Calculated properties

* La2Pd4GeAs3 (C222): SG4 electronic density of states near the Fermi level (within about 0.4 eV) 0.436 states/eV per atom